{"compound": "YTaMo3W", "space_group": "R3m", "method": "MACE-MPA-0 (machine-learned potential)", "bulk modulus B [GPa]": 181}
{"compound": "cobalt iridium nickel silicide CoIrNi₂Si₈", "space_group": "R-3m", "method": "GGA-PBEsol", "bulk modulus B [GPa]": 174}
{"compound": "MoCrAl", "space_group": "I4mm", "method": "SevenNet-l3i5 (machine-learned potential)", "bulk modulus B [GPa]": 171}
{"compound": "gallium aluminum oxide GaAlO₃", "space_group": "R32", "method": "GGA-PBE", "bulk modulus B [GPa]": 214}